## CsBrCl<sub>6</sub> (C2/m)
RS-DDH results
calculated band gap: 3.85 eV

## CdS (cadmium sulfide) (P3m1)
DFT-LDA results
calculated band gap: 0.84 eV
experiment: CdS (phase not stated): band gap = 2.42 eV (direct, bulk)

## AgCdGaTe<sub>2</sub>Se (Cc), +3% biaxial strain in the (100) plane, other dimensions held
HSE results
calculated band gap: 0.84 eV

## KLiZn<sub>3</sub>O<sub>4</sub> (Cm), +1% biaxial strain in the (001) plane
GGA-PBEsol results
calculated band gap: 1.59 eV